rev-vdW-DF2 predicts that Sm2SiI2 (R-3m) has a crystal density of 5.80 g/cm3, an E_compound − E_competing phases of -5 meV atom⁻¹ and a total DOS at the Fermi energy of 0.15 per eV per atom. In the lab, PbF4 (I4/mmm) shows a formation enthalpy of -225.1 kcal/mol (single crystal, 298 K). optB86b-vdW predicts that PbF4 (I4_1/amd) has a formation enthalpy of -1.93 eV per atom. r2SCAN meta-GGA predicts that NpWO6 (P-1) has a maximum local magnetic moment of 0.88 Bohr magnetons, a magnetisation μ_0M of 0.00 T and an energy of the lowest non-ferromagnetic order relative to the ferromagnetic state of -1 meV per magnetic atom. DFT (PBE) gives Ba2Pt (R-3m) a crystal density of 5.68 g/cm3, a cohesive energy E_c of 3.77 eV per atom and a total DOS at the Fermi energy of 0.47 per eV per atom.